DFT results

- NbWS4 (space group Pmmn), neutral W vacancy, 24-atom cell: GGA-PBE density of states within about 0.4 eV of the Fermi energy 0.448 states/eV per atom
- Zr3Se2S4 (space group P-1, No. 2), free-standing 2D crystal, 1 layer: LDA valence band maximum below the vacuum level 6.31 eV
- YSc2N3 (space group P-3m1, No. 164), hafnium substitutional on scandium, 1 in 8: GGA-PBE density of states within about 0.4 eV of the Fermi energy 0.082 states/eV per atom
- Sr6AlInN6 (space group P-6, No. 174): PBE+D3(BJ) (remark: doubtful: it includes the strain energy of another functional's geometry) enthalpy of mixing ΔH_mix from the P63/m end members Sr3AlN3 and Sr3InN3 5.938 meV atom⁻¹
- In5Ga3Te2Se2S4 (space group P3m1, No. 156): PBE+D3(BJ) formation energy per atom -0.47 eV atom⁻¹
- Fe4Cu2PtNi (space group Amm2, No. 38): EAM (force field) G_VRH 41.54 GPa, Young's modulus E in the Hill approximation 113.3 GPa, highest Γ-point phonon frequency of the simulation cell 277.1 1/cm, enthalpy of mixing ΔH_mix from the P-6m2 end members Fe6PtNi and Cu6PtNi 4.937 meV atom⁻¹, Hill-averaged Poisson ratio 0.364, polycrystalline longitudinal elastic wave velocity v_l 4.254 km s⁻¹
- 4H diamond (C), (0001)-oriented surface, 8.3 Å film, hydrogen-capped: GGA-PBEsol surface energy γ relative to the bulk crystal and gas-phase H2 -0.993 J/m²
- (110)-oriented HfSnO4 surface (space group I4_1md, No. 109), 7.2 Å film: r²SCAN valence band maximum below the vacuum level 8.06 eV
- (100)-oriented alpha-PbO2-type SnO2 surface, 9.5 Å film: GGA-PBE electron affinity 6.60 eV; vs measured: SnO2 (P42/mnm): electron affinity 4.8 eV
- MoRu2Al (space group Fm-3m, No. 225): GGA-PBEsol lowest optical phonon frequency at Γ (imaginary shown as negative) 149.3 1/cm
- CsTlSnCl6 (space group F-43m, No. 216): r2SCAN+rVV10 enthalpy of mixing ΔH_mix from the Fm-3m end members Tl2SnCl6 and Cs2SnCl6 5.821 meV atom⁻¹
- Sn5SSe9 (space group P3m1, No. 156), chlorine substitutional on selenium (site 8 of 9), 1 in 27: PBE+D3(BJ) energy of substitution -0.70 eV